Simulation summary

We ran PBEsol on InCdF3 (Pm-3m) and found that its harmonic average of the effective mass of holes over crystal directions is 1.894 m₀, its shear modulus (VRH average) is 18.38 GPa, its Young's modulus E in the Hill approximation is 50.61 GPa, its C11 is 121.9 GPa and its C12 is 41.68 GPa.
When Al2CO (I-42d) is calculated with LDA, the harmonic average of the effective mass of holes over crystal directions is 1.287 m₀.
When AgCuFr$_{2}$SO$_{3}$ (Cm) is calculated with PBEsol (remark: doubtful), the harmonic average of the effective mass of holes over crystal directions is 2.062 m₀.
We ran r2SCAN on CuK$_{4}$RbO$_{2}$Te (P4/mmm) (remark: doubtful) and found that its harmonic average of the effective mass of holes over crystal directions is 3.353 m₀.